DFT results

compound & system & theory & remark & Rice-Wang change in the work of separation per solute atom (negative if embrittling) (solute left where the cleavage finds it) [eV] & change in the work of separation per area (solute left where the cleavage finds it) [J/m²] \\
\hline
Mg at the (10$\bar{1}$1)[1$\bar{2}$10] symmetric tilt grain boundary of hcp Ru & area per solute atom of 0.66 nm² & DFT (r2SCAN) & only its sign was checked against measurements & -1.21 & -0.29 \\